Simulation summary

Formula & System & Method & Remark & ¹⁸³W hyperfine tensor principal value of smallest magnitude [MHz] & ¹⁸³W hyperfine tensor principal value of intermediate magnitude [MHz] & ¹⁸³W principal hyperfine coupling constant of largest magnitude [MHz] \\
\hline
baddeleyite-type hafnia & Si–W defect pair (Si_Hf–W_Hf), charge 0, spin 1, about C1 symmetry, nucleus: W with 7 O at 2.03 to 2.36 Å, part of the defect and with the most spin & HSE06 hybrid DFT & transition-metal guests' couplings missed their lab check; much of the isotropic part may be the PAW potential's error; the PAW potential made test molecules' isotropic parts too large; the orbital term is left out, and may be large; the isotropic part lacks core polarization; in a test radical the isotropic part was over 25% off the all-electron value & -124 & -154 & -170 \\